Computed values

compound  symmetry  case  measured  method  remark  result
NiAl7  I4/mmm, No. 139  +1.2% biaxial strain in the (001) plane  -  PBEsol  -  length of lattice vector a 3.968 angstrom; cell length c 15.49 angstrom; ρ_calc 3.371 g/cm3; average nearest-neighbor distance ⟨d_NN⟩ 2.708 angstrom; shortest Ni–neighbor distance in the first coordination shell 2.675 angstrom; longest center-to-vertex distance in the Ni coordination polyhedron 2.806 angstrom
Al3NPSb  P3m1  -  -  PBEsol  -  length of lattice vector a 3.675 angstrom; cell length c 9.699 angstrom; ρ_calc 3.626 g/cm3; average nearest-neighbor distance ⟨d_NN⟩ 2.179 angstrom; shortest Al–neighbor distance in the first coordination shell 1.863 angstrom; longest center-to-vertex distance in the Al coordination polyhedron 2.379 angstrom
Ni5AuZn6  Pmmm  -  -  PBEsol  -  length of lattice vector a 3.386 angstrom; b lattice parameter 5.355 angstrom; cell length c 8.036 angstrom; ρ_calc 10.06 g/cm3; average nearest-neighbor distance ⟨d_NN⟩ 2.511 angstrom; shortest Zn–neighbor distance in the first coordination shell 2.481 angstrom
Sb4O4SeTe  C2/m, No. 12  -  -  PBE+D3(BJ)  -  length of lattice vector a 12.46 angstrom; b lattice parameter 3.818 angstrom; cell length c 7.693 angstrom; ρ_calc 7.166 g/cm3; lattice parameter β (conventional cell) 106.4 degrees
moissanite-6H (silicon carbide)  -  started as P63mc  a = 3.081, c = 15.17 Å (6H, 300 K), density 3.217 g/cm³ (6H, X-ray)  PBEsol  -  length of lattice vector a 3.079 angstrom; cell length c 15.11 angstrom; ρ_calc 3.221 g/cm3; average nearest-neighbor distance ⟨d_NN⟩ 1.885 angstrom; minimum pair distance r_min around Si sites 1.884 angstrom
TmFe2Co4Al6  Immm  -  -  PBE  -  length of lattice vector a 5.032 angstrom; b lattice parameter 8.342 angstrom; cell length c 8.447 angstrom
ordered WS1.25Se0.75  Cm, No. 8  -  -  PBE+D3(BJ)  -  length of lattice vector a 25.38 angstrom; b lattice parameter 3.200 angstrom; cell length c 5.540 angstrom; ρ_calc 8.565 g/cm3; average nearest-neighbor distance ⟨d_NN⟩ 2.439 angstrom; lattice parameter β (conventional cell) 102.6 degrees
Mn2PdCo  Pmmm  -  -  LDA  not the ground state; doubtful  length of lattice vector a 2.792 angstrom; b lattice parameter 4.071 angstrom
ZrTa2C3  P21/m, No. 11  -1% uniaxial strain along [001]  -  r2SCAN  -  length of lattice vector a 5.580 angstrom; b lattice parameter 3.213 angstrom; cell length c 7.771 angstrom; ρ_calc 11.66 g/cm3; average nearest-neighbor distance ⟨d_NN⟩ 2.240 angstrom; shortest Ta–neighbor distance in the first coordination shell 2.223 angstrom
HfV2H4  I41/a, No. 88  -0.5% biaxial strain in the (001) plane  -  r2SCAN  -  length of lattice vector a 5.363 angstrom; cell length c 7.833 angstrom; ρ_calc 8.383 g/cm3; average nearest-neighbor distance ⟨d_NN⟩ 1.821 angstrom; shortest V–neighbor distance in the first coordination shell 1.789 angstrom; longest center-to-vertex distance in the V coordination polyhedron 1.817 angstrom
Tl4TiSnF12  P-3m1, No. 164  -  -  LDA  -  length of lattice vector a 5.824 angstrom; cell length c 9.245 angstrom; ρ_calc 7.413 g/cm3; average nearest-neighbor distance ⟨d_NN⟩ 2.106 angstrom
V2NbMoO8  Cmmm, No. 65  -2% biaxial strain in the (100) plane  -  PBE  -  length of lattice vector a 6.677 angstrom; b lattice parameter 6.628 angstrom; cell length c 5.703 angstrom; ρ_calc 5.510 g/cm3; average nearest-neighbor distance ⟨d_NN⟩ 1.938 angstrom; shortest O–neighbor distance in the first coordination shell 1.904 angstrom
Gd14Sn3As12  R3  -  -  PBE+U  -  length of lattice vector a 12.64 angstrom; cell length c 15.95 angstrom
ordered Hf0.25Zr0.75O2  Amm2, No. 38  -0.5% biaxial strain in the (010) plane  -  r2SCAN  -  length of lattice vector a 3.575 angstrom; b lattice parameter 7.212 angstrom; cell length c 10.37 angstrom; ρ_calc 7.204 g/cm3; average nearest-neighbor distance ⟨d_NN⟩ 2.069 angstrom; shortest O–neighbor distance in the first coordination shell 2.054 angstrom
silver selenide (Ag2Se)  Fm-3m, No. 225  -  Ag2Se (P212121): density 8.19 g/cm³  PBE  -  length of lattice vector a 6.441 angstrom; ρ_calc 7.325 g/cm3; average nearest-neighbor distance ⟨d_NN⟩ 2.789 angstrom; shortest Ag–neighbor distance in the first coordination shell 2.789 angstrom; longest center-to-vertex distance in the Ag coordination polyhedron 2.789 angstrom
In3GaP2As2  Cm  -1% uniaxial strain along [010]  -  r2SCAN  -  length of lattice vector a 13.82 angstrom; b lattice parameter 4.123 angstrom; cell length c 7.257 angstrom; ρ_calc 5.100 g/cm3; average nearest-neighbor distance ⟨d_NN⟩ 2.482 angstrom; shortest In–neighbor distance in the first coordination shell 2.544 angstrom
Fe3Pt4Ni5  Amm2, No. 38  -  -  PBEsol  -  length of lattice vector a 3.667 angstrom; b lattice parameter 15.59 angstrom; cell length c 5.199 angstrom; ρ_calc 13.87 g/cm3; average nearest-neighbor distance ⟨d_NN⟩ 2.515 angstrom; shortest Ni–neighbor distance in the first coordination shell 2.434 angstrom
TiW2  I4/mmm, No. 139  -  -  PBE  -  length of lattice vector a 3.176 angstrom; cell length c 9.597 angstrom; ρ_calc 14.26 g/cm3; average nearest-neighbor distance ⟨d_NN⟩ 2.727 angstrom
V2SbO5  I41/amd, No. 141  -  -  PBE+U  -  length of lattice vector a 5.941 angstrom; cell length c 12.97 angstrom
MoReS3Se  P3m1, No. 156  -  -  PBE+D3(BJ)  -  length of lattice vector a 3.212 angstrom; cell length c 12.01 angstrom; ρ_calc 7.078 g/cm3; average nearest-neighbor distance ⟨d_NN⟩ 2.417 angstrom
SiCO4  Cmmm, No. 65  at 2 GPa  -  PBE+D3(BJ)  -  length of lattice vector a 5.988 angstrom; b lattice parameter 6.237 angstrom; cell length c 2.415 angstrom; ρ_calc 3.833 g/cm3; average nearest-neighbor distance ⟨d_NN⟩ 1.625 angstrom; shortest Si–neighbor distance in the first coordination shell 1.670 angstrom
Hf2VC3  C2/m  +1% uniaxial strain along [010]  -  PBE  -  length of lattice vector a 13.83 angstrom; b lattice parameter 3.215 angstrom; cell length c 6.347 angstrom; ρ_calc 10.73 g/cm3; average nearest-neighbor distance ⟨d_NN⟩ 2.192 angstrom; shortest V–neighbor distance in the first coordination shell 2.118 angstrom
HfTaTi2Si4  Pmm2, No. 25  at 9 GPa  -  PBE  -  length of lattice vector a 3.608 angstrom; b lattice parameter 7.489 angstrom; cell length c 4.390 angstrom; ρ_calc 7.945 g/cm3; average nearest-neighbor distance ⟨d_NN⟩ 2.573 angstrom; shortest Ti–neighbor distance in the first coordination shell 2.538 angstrom
ordered In0.6Al0.4As  Cm, No. 8  -1.5% biaxial strain in the (001) plane  -  r2SCAN  -  length of lattice vector a 13.68 angstrom; b lattice parameter 4.127 angstrom; cell length c 10.30 angstrom; ρ_calc 5.016 g/cm3; average nearest-neighbor distance ⟨d_NN⟩ 2.514 angstrom; shortest In–neighbor distance in the first coordination shell 2.603 angstrom